La2CoNi3As4 (space group P-4m2) | r2SCAN | bulk modulus: 120 GPa
La₅As₄Se (space group #139) | r2SCAN+rVV10 | bulk modulus: 73 GPa